Computed values

MS-PBEl predicts that a neutral vacancy on the In sublattice (site 3 of 7) in In7GaPAs7 [P1] (32-atom supercell, referenced to the pure elements) (remark: doubtful: it includes the strain energy of another functional's geometry) has a formation energy of 3.14 eV. HSE06 gives a Se atom occupying an O lattice site (site 1 of 4) in CaGa4O7 [C2/c] (1 out of 14) a calculated maximum gap around the Fermi energy of 2.666 eV and a calculated energy gap between occupied and unoccupied states of 2.666 eV.